First-principles data

Crystal; Symmetry; Method; Result; measured
Cs2Cd3Te4; Ibam, orthorhombic; HSE06; calculated band gap 2.5 eV; band gap 2.45 eV (single crystal, direct, undoped)
Ba2Ag2SbAs; P-6m2, hexagonal; r²SCAN+rVV10; incompressibility 49 GPa; -
K2AgRhCl6; P-3m1, trigonal; r²SCAN+rVV10; calculated band gap 1.6 eV; -
V2Pd8Sn; C2/m, monoclinic; r2SCAN; "ħω_p 2.27 eV; RMS Fermi velocity 1.99 ×10⁵ m/s; figure of merit ρ_0λ 21.3 ×10⁻¹⁶ Ω m²; lowest Drude plasma frequency 2.08 eV; ħω_p (max) 2.42 eV; ρ_0λ along the best axis 19.1 ×10⁻¹⁶ Ω m²"; -
AuV2O6; P-1, triclinic; r²SCAN+U; "stiffness matrix element C24 27.0 GPa; stiffness matrix element C25 -8.2 GPa; stiffness matrix element C26 6.3 GPa; stiffness matrix element C34 32.9 GPa; stiffness matrix element C35 -24.2 GPa; stiffness matrix element C36 -10.2 GPa"; -
Rb3Mg2CdF9; P-3m1, trigonal; r2SCAN; electron band mass 0.63 m_e; -
C7H2BrF4NO; P-1, triclinic; r²SCAN+rVV10; "Pugh's ratio B/G 2.14; longitudinal sound velocity 3.30 km/s; transverse sound velocity 1.77 km/s; mean sound speed 1.98 km/s; Debye characteristic temperature 261 K; minimum lattice thermal conductivity 0.75 W m-1 K-1"; -
Ca4RhN; C2/c, monoclinic; r2SCAN; "average Bader charge of Ca 1.23 e; average Bader charge of Rh -2.81 e; average Bader charge of N -2.10 e"; -
calcium diantimonide; Cmcm, orthorhombic; r²SCAN+rVV10; "ħω_p 4.53 eV; RMS Fermi velocity 9.52 ×10⁵ m/s; figure of merit ρ_0λ 26.5 ×10⁻¹⁶ Ω m²; lowest Drude plasma frequency 1.57 eV; ħω_p (max) 5.92 eV; ρ_0λ along the best axis 18.0 ×10⁻¹⁶ Ω m²"; -
K4Ce3PuS8; R-3m, rhombohedral; r²SCAN+rVV10; "number of 5f electrons per plutonium atom in filled states 5.3; DOS-weighted average of E − E_VBM over occupied Pu 5f states -1.16 eV; number of 3p electrons per sulfur atom in filled states 4.8; DOS-weighted average of E − E_VBM over occupied S 3p states -3.14 eV"; -
SnCl4·5H2O; C2/c, monoclinic; r²SCAN+rVV10; "principal component of the electric field gradient at the tin site -2.61 ×10²¹ V/m²; Sn-site field-gradient asymmetry parameter 0.29"; -
Ba2CaCuNi2F14; Cc, monoclinic; r²SCAN+U shifted to the HSE06 gap; "index of refraction for b-polarized light (589 nm) 1.32; n (λ = 589 nm, E at 27° to c) 1.60; refractive index at 589 nm in a direction 29° from the a axis 1.73"; -
VMnAl; I4mm, tetragonal; r2SCAN; "average Bader volume of V 12.6 Å³; average Bader volume of Mn 15.6 Å³; average Bader volume of Al 13.6 Å³"; -
Nb2WMo8; C2/m, monoclinic; r2SCAN; "reflectance at 450 nm 59 %; reflectance at 550 nm 59 %; reflectance at 633 nm 61 %; reflectance at 650 nm 61 %"; -
Sc2RuSn; P4/mmm, tetragonal; r2SCAN; "principal component of the electric field gradient at the scandium site 0.64 ×10²¹ V/m²; Sc-site field-gradient asymmetry parameter 0.00; Sc quadrupolar coupling constant C_Q (absolute value) 3.42 MHz; highest ν_NQR(Sc) 0.733 MHz; principal component of the electric field gradient at the ruthenium site 11.3 ×10²¹ V/m²; Ru-site field-gradient asymmetry parameter 0.00"; -
Ag2SbAsTe4; P2/m; r²SCAN+rVV10; calculated band gap with SOC 0.00 eV; -